| Formula | Functional | Remark | Result |
|---|---|---|---|
| AlH2Cl* → AlH2* + Cl* on Mo(110) | harmonic transition-state theory on r2SCAN+rVV10//rev-vdW-DF2 | the same calculation in rev-vdW-DF2 missed its lab check on barriers; no saddle, as the path falls straight to the products | log10 of the forward rate constant in s⁻¹ (200 °C) 11.9; log10 of the forward rate constant in s⁻¹ (300 °C) 12.0; log10 of the forward rate constant in s⁻¹ (400 °C) 12.0; log10 of the backward rate constant in s⁻¹ (300 °C, per site at unit coverages) 10.1; log10 of the reaction probability per collision from the gas (300 °C) 0.0 |
| the reaction Rh(CH3CH(CH2)CH3)* → Rh* + CH3CH(CH2)CH3* on Al/Rh-terminated RhAl(110) | harmonic transition-state theory on r2SCAN+rVV10//rev-vdW-DF2 | the same calculation in rev-vdW-DF2 missed its lab check on barriers | log10 of the forward rate constant in s⁻¹ (200 °C) 2.7; log10 of the forward rate constant in s⁻¹ (300 °C) 4.4; log10 of the forward rate constant in s⁻¹ (400 °C) 5.6; log10 of the backward rate constant in s⁻¹ (300 °C, per site at unit coverages) 9.2 |
| c-[C(C(CH2)(CH3))CHCHC(CH3)(O)CHCH]* → c-[C(C(CH)(CH3))CHCHC(CH3)(O)CHCH]* + H* on Ru(10-11) | harmonic transition-state theory on RPBE//rev-vdW-DF2 | - | log10 of the forward rate constant in s⁻¹ (200 °C) 6.0; log10 of the forward rate constant in s⁻¹ (300 °C) 7.2; log10 of the forward rate constant in s⁻¹ (400 °C) 8.0; log10 of the backward rate constant in s⁻¹ (300 °C, per site at unit coverages) 5.9 |
| the reaction SiH2F* → SiH2* + F* on Si/Ti-terminated C54-TiSi2(131) (axes a < b < c) | harmonic transition-state theory on optB88-vdW//rev-vdW-DF2 | the same calculation in rev-vdW-DF2 missed its lab check on barriers | log10 of the forward rate constant in s⁻¹ (200 °C) 12.5; log10 of the forward rate constant in s⁻¹ (300 °C) 12.6; log10 of the forward rate constant in s⁻¹ (400 °C) 12.6; log10 of the backward rate constant in s⁻¹ (300 °C, per site at unit coverages) 6.5 |